Computed values

r2SCAN predicts that Y₈Bi₂Te₃S₃ in #12 has a theoretical density of 6.166 g cm⁻³, a mean nearest-neighbour distance of 2.901 Å, a cell length a of 14.71 Å, a b-axis lattice constant of 8.496 Å, a c lattice constant of 8.478 Å and a cell angle beta (conventional cell) of 125.2 degrees.

r2SCAN gives K₂TaBr₄I₂ in #139 a theoretical density of 4.358 g cm⁻³, a mean nearest-neighbour distance of 2.873 Å, a cell length a of 7.481 Å, a c lattice constant of 11.34 Å and a mean K–neighbor distance (12 nearest neighbors) of 3.832 Å.

r2SCAN gives Mg₂Ag₄SnGeSe₈ in #5 a theoretical density of 5.092 g cm⁻³, a mean nearest-neighbour distance of 2.522 Å, a cell length a of 8.574 Å, a b-axis lattice constant of 11.56 Å, a c lattice constant of 8.577 Å and a cell angle beta (conventional cell) of 90.04 degrees.

PBEsol predicts that Cd₂Zn₂Te₃S in #8 has a theoretical density of 5.597 g cm⁻³, a mean nearest-neighbour distance of 2.561 Å, a cell length a of 29.45 Å, a b-axis lattice constant of 4.310 Å, a c lattice constant of 7.443 Å and a cell angle beta (conventional cell) of 104.5 degrees.

PBEsol predicts that Y4Sc2O9 in P21/c has a theoretical density of 4.622 g cm⁻³, a mean nearest-neighbour distance of 2.069 Å, a cell length a of 7.194 Å, a b-axis lattice constant of 10.75 Å, a c lattice constant of 11.39 Å and a cell angle beta (conventional cell) of 105.9 degrees.

r2SCAN gives CdHg₆SeS₆ in #44 a theoretical density of 7.127 g cm⁻³, a mean nearest-neighbour distance of 2.561 Å, a cell length a of 4.216 Å, a b-axis lattice constant of 29.48 Å, a c lattice constant of 5.952 Å and a mean S–neighbor distance (4 nearest neighbors) of 2.568 Å.

r2SCAN gives Ta4HfV3C6 in P1 a theoretical density of 11.31 g cm⁻³, a mean nearest-neighbour distance of 2.086 Å, a cell length a of 5.384 Å, a b-axis lattice constant of 6.142 Å, a c lattice constant of 6.143 Å and a mean V–neighbor distance (4 nearest neighbors) of 2.070 Å.

r2SCAN gives Sr2FeCoN4 in Cmc21 a theoretical density of 5.157 g cm⁻³, a mean nearest-neighbour distance of 1.946 Å, a cell length a of 5.532 Å, a b-axis lattice constant of 10.94 Å, a c lattice constant of 7.365 Å and a mean Fe–neighbor distance (4 nearest neighbors) of 1.770 Å.

PBEsol gives Cr₄FeAl₆ in #71 (remark: not the ground state) a theoretical density of 4.633 g cm⁻³, a mean nearest-neighbour distance of 2.504 Å, a cell length a of 4.168 Å, a b-axis lattice constant of 5.991 Å, a c lattice constant of 12.22 Å and a mean Fe–neighbor distance (8 nearest neighbors) of 2.557 Å.

r2SCAN predicts that Ca₄Cu₂S₅O in #12 has a theoretical density of 3.299 g cm⁻³, a mean nearest-neighbour distance of 2.339 Å, a cell length a of 5.760 Å, a b-axis lattice constant of 14.22 Å, a c lattice constant of 5.756 Å and a cell angle beta (conventional cell) of 98.09 degrees.

HSE06 gives Sr₃Sn₂GeF₁₈ in #155 a theoretical density of 3.750 g cm⁻³, a mean nearest-neighbour distance of 1.980 Å, a cell length a of 9.479 Å, a c lattice constant of 15.62 Å, a mean Sn–neighbor distance (6 nearest neighbors) of 1.973 Å and a mean Ge–neighbor distance (6 nearest neighbors) of 1.808 Å.

r2SCAN gives Pt₄Ni₃PdGe₄ in #121 a theoretical density of 13.29 g cm⁻³, a mean nearest-neighbour distance of 2.398 Å, a cell length a of 5.212 Å, a c lattice constant of 12.45 Å, a mean Ni–neighbor distance (12 nearest neighbors) of 2.633 Å and a mean Pd–neighbor distance (12 nearest neighbors) of 2.664 Å.

r2SCAN predicts that Ag₂CdGeSTe₃ in #40 has a theoretical density of 5.681 g cm⁻³, a mean nearest-neighbour distance of 2.544 Å, a cell length a of 8.862 Å, a b-axis lattice constant of 8.619 Å, a c lattice constant of 12.48 Å and a mean S–neighbor distance (4 nearest neighbors) of 2.524 Å.

HSE06 gives Mg₂Hg₄S₂TeSe₃ in #1 a theoretical density of 6.305 g cm⁻³, a mean nearest-neighbour distance of 2.552 Å, a cell length a of 7.429 Å, a b-axis lattice constant of 7.432 Å, a c lattice constant of 7.433 Å and a mean Te–neighbor distance (4 nearest neighbors) of 2.786 Å.

PBEsol predicts that YNp₃Sb₄ in #221 has a theoretical density of 9.347 g cm⁻³, a mean nearest-neighbour distance of 3.058 Å, a cell length a of 6.115 Å, a mean Np–neighbor distance (6 nearest neighbors) of 3.058 Å and a mean Y–neighbor distance (6 nearest neighbors) of 3.058 Å.

HSE06 gives Ag₄CdHgSn₂S₄Se₄ in #1 a theoretical density of 5.591 g cm⁻³, a mean nearest-neighbour distance of 2.505 Å, a cell length a of 7.383 Å, a b-axis lattice constant of 7.415 Å, a c lattice constant of 8.322 Å and a mean Cd–neighbor distance (4 nearest neighbors) of 2.628 Å.